Calculations on Fm-3m SrF2(110) on P-43m Cu3NbSe4(110) with r2SCAN+rVV10 yield a work of separation of 0.546 J m-2, a shortest distance across the interface of 1.95 Å and an interface dipole barrier of -1.04 eV.